Computed values

crystal  symmetry  method  ΔHf [eV per atom]
Ti2CoIr  Fm-3m  r2SCAN  -0.73
PbFe2Se4  I422  r2SCAN+rVV10  -0.42
Ni2NbB2C  I4/mmm  PBE  -0.15
TiTc2O6  P-31m  r2SCAN+U  -2.24
Fe2ScSi2  I4/mmm  r2SCAN  -0.54
Cs3Fe2W9O30  P1  r2SCAN+U  -2.19
IrEuSi  Pnma  r2SCAN  -0.83
Cr5Cs12O16F7  R3  HSE06  -2.16
Ni8Ta  I4/mmm  PBE  -0.17
In3YCl6  R3  PBE  -1.47
CoGa2  Cmmm  PBE  -0.27
GaFeCoO4  Imma  r2SCAN+U  -1.75